Benchmark for Cs2MnF5 (P4/mmm)

### Lattice constant a
| source | value | notes |
|---|---|---|
| measured | 6.42 Å | 298 K, X-ray diffraction |
| HSE06 | 6.474 Å | calculated |

### Lattice constant c
| source | value | notes |
|---|---|---|
| measured | 4.229 Å | 298 K, X-ray diffraction |
| HSE06 | 4.269 Å | calculated |